According to PBEsol, an NbOI$_2$-type monolayer of NbOClI (Cl above, I below) (coherent switching, fixed cell) (remark: not checked against measurements) has an E$_b$ for polarization reversal of 4.82 meV per 8-atom cell.